PBEsol on HSE06 geometries predicts that the silicon–yttrium complex (Si_Al–Y_Al) in wurtzite aluminum nitride (charge 0, spin 1/2, about C1 symmetry, nucleus: Al with 4 N at 1.88 to 1.90 Å, 5.28 Å from the atom with the most spin) has a quadrupole coupling eQVzz/h of ²⁷Al of 1.98 MHz and a net spin on the atom (in its Voronoi cell) of 0.009 electrons.
r2SCAN on HSE06 geometries gives the fluorine–zinc complex (F_O–Zn_Al) in α-alumina (space group R-3c) (charge -1, spin 1/2, about C1 symmetry, nucleus: Al with 5 O at 1.83 to 2.00 Å, 3.27 Å from the atom with the most spin) (remark: this charge is never the stable one; the sign means little, as η is near 1) a quadrupole coupling eQVzz/h of ²⁷Al of -3.09 MHz.